First-principles data

Formula; Symmetry; System; Theory; Remark; Result
Ir substituting for Al at the Σ5 (310)[001] symmetric tilt grain boundary in IrAl with the CsCl structure; -; substituting on the most compressed Al site, one antisite atom per 0.85 nm²; DFT-r2SCAN; not checked against measurements; segregation energy from a substitutional site in bulk IrAl (negative if bound) -0.04 eV
polar orthorhombic (Pca21) ZrO2 with Ti on 6.25% of the cation sites; -; stress-free, one quasi-random Zr30Ti2O64 cell; DFT-r2SCAN; -; "mean static permittivity (at fixed strain) 28.4; static permittivity along the long axis a (at fixed strain) 23.1; static permittivity along b (at fixed strain) 30.6; static permittivity along the polar axis c (at fixed strain) 31.5"
zincblende aluminum arsenide; F-43m; W_Al defect, charge state +1, 2 unpaired electrons; PBEsol (partly with r2SCAN force constants) + T-matrix; "not checked against measurements; the defect's scattering is probably a little low; a weak resonance can come from the cell's size; leaves out scattering by the defect's spin or reorientation"; resonant phonon-scattering frequency 1.7 THz
the gas-phase dissociative electron attachment e⁻ + CuI2 → CuI + I⁻; -; -; CCSD(T)//ωB97X-D3(BJ); not checked against measurements; thermochemical threshold energy at 0 K -1.44 eV
Mo(110) (clean surface); -; "reaction MoO2(acac)2 → MoO(acac)2* + O* (MoO2(acac)2 = bis(acetylacetonato)dioxomolybdenum) at a full inhibitor layer of butanethiol (bound by BuSH → C4H9S* + ½ H2; 5.9 per nm²), less one molecule per cell,, A = 1.54 nm², P = 10 Pa"; transition-state theory on optB88-vdW//r2SCAN+rVV10; "not checked against measurements; from a constrained structure, not a true saddle; the inhibitors move aside, over an unknown barrier; the top may be a constrained point on the way into the layer; with estimated vibrations"; "log10 of the net rate per site in s⁻¹, ignoring competing reactions (150 °C) -22.4; log10 of the net rate per site in s⁻¹, ignoring competing reactions (250 °C) -18.6; log10 of the net rate per site in s⁻¹, ignoring competing reactions (350 °C) -16.0"
monoclinic hafnia; P2_1/c; Ti_Hf–F_i, energetically preferred configuration in each charge state; DD-r2SCAN; "the pair may not be bound; the supercell may bias an open shell's anisotropy; not checked against measurements"; "lowest principal value of the elastic dipole (positive if it expands the crystal) (charge -3, Fermi level at the valence band top) 2.5 eV; middle principal value of the elastic dipole (positive if it expands the crystal) (charge -3, Fermi level at the valence band top) 10.6 eV; highest principal value of the elastic dipole (positive if it expands the crystal) (charge -3, Fermi level at the valence band top) 16.8 eV"
O vacancy near the interface of La-doped HfO2/SiO2 on Si(001); -; 0.2 Å into the amorphous HfO2 from interface 2, the first interface of SiO2 with HfO2; TASK; "one site in one model; a metastable level in HSE06; the same calculation in HSE06 missed its lab check"; transition level above valence band of Si (+1/0) 0.46 eV
PdAl; P2_13; (201) surface plane, outer planes as cut: Pd/Pd/Al/Al at depths of 0.0/0.2/0.4/0.7 Å; optB88-vdW//rev-vdW-DF2; not checked against measurements; work function 4.33 eV
polar orthorhombic (Pca21) Hf0.5Zr0.5O2 with Sc on 6.25% of the cation sites and Ta on 6.25% of the cation sites; -; stress-free, one quasi-random Hf14Zr14Sc2Ta2O64 cell, lowest unconstrained path found for polarization reversal in 32 formula units; DFT-PBEsol; not checked against measurements; switching barrier 54.0 meV per formula unit
ZrO2:(Nb,N) in the polar Pca2₁ phase, 12.5% cation-site Nb and 6.25% anion-site N; -; cell and ions relaxed to zero stress, single Zr28Nb4O60N4 SQS cell, single-domain state, 1 along the long axis, 3 along P measured from the fluorite phase; DFT (LDA); not checked against measurements; "elastic constant C11 406 GPa; elastic constant C22 399 GPa; elastic constant C33 389 GPa; elastic constant C23 139 GPa; elastic constant C13 130 GPa; elastic constant C12 164 GPa"
SnO2 (P42/mnm) doped on the Sn site at an atomic ratio Si/(Si+Sn) of 6.25% (1.7×10²¹ cm⁻³); -; neutral dopants in a periodic supercell, undoped r2SCAN lattice parameters, without SOC; HSE06 on r2SCAN geometries; not checked against measurements; "shift of the valence band edge on doping (aligned at the host's cores) 0.198 eV; spectral weight kept by the valence band edge 87 %; share of the valence band edge on Si 0.0 %; shift of the conduction band edge on doping (aligned at the host's cores) -0.065 eV; spectral weight kept by the conduction band edge 99 %; share of the conduction band edge on Si 2.1 %"
HF on unpassivated RuAl(110); -; coverage 1.00 per nm², reacted: split into F (on Al and Ru) and H (on Ru), 1 F-H bond opened; rev-vdW-DF2; "the same calculation in r2SCAN+rVV10 missed its lab check; other products may be lower"; reactive adsorption energy from the gas (negative if exothermic) -1.54 eV
amorphous In-Ga-Zn oxide (In:Ga:Zn = 3:2:1); -; "In atom (neighbours O at 2.01, 2.05, 2.10, 2.15, 2.40 and 2.63 Å; nearest metal Ga at 2.94 Å; 3.39 Å from the defect) at interstitial H (charge +1; as a hydroxyl; nearest metals Zn at 2.4 Å, Ga at 2.5 Å, In at 2.6 Å, In at 2.9 Å and Ga at 3.0 Å)"; r2SCAN ΔSCF; "not checked against measurements; a learned potential made the glass; without the cell's charged background, about 0.2 eV higher per unit of positive charge"; core-level In 3d binding-energy shift (relative to its element's mean in the defect-free film) 0.15 eV
fcc cobalt; -; S_Co defect; RPBE; this method missed its lab check; "change in formation energy at a hydrostatic volume change of -1.5% 18 meV; change in formation energy at a hydrostatic volume change of +1.5% -20 meV; change in formation energy at -2% biaxial strain in the (111) plane 11 meV; change in formation energy at +2% biaxial strain in the (111) plane -65 meV; change in formation energy at -1% strain under uniaxial stress along [100] 0 meV; change in formation energy at +1% strain under uniaxial stress along [100] -6 meV"
amorphous SiO2 with 4.1 OH per nm²; -; "N atom (in C16H41HfN4; bonded to H, 2 C and Hf; donating an H bond to O) of reacted Hf(NEt2)4 (turned into C16H41HfN4 (with H from the slab, on O)), coverage 0.34 per nm²"; PBEsol ΔSCF on r2SCAN+rVV10 geometries; "its lab check passed, but had no case like this; one small patch, and a learned potential made the glass; the surface is metastable, as it has a lower form; other products may be lower"; core-level N 1s binding energy (from the vacuum level of the adsorbate-free surface, calibrated to one measured line) 405.22 eV
gaseous tris(dimethylamino)arsine (As(NMe2)3); -; "N atom (bonded to 2 C and As; one of 3 alike), isolated molecule"; RPBE ΔSCF on r2SCAN+rVV10 geometries; its lab check passed, but lacked some of these elements; "core-level N 1s binding energy (from the vacuum level, calibrated to one measured line) 403.55 eV; core-level N 1s binding-energy shift (relative to N bonded to 3 H in gaseous NH3) -1.97 eV"